DFT results

F18Pb2SrZr3 [Immm]; PBEsol; calculated energy gap 5.58 eV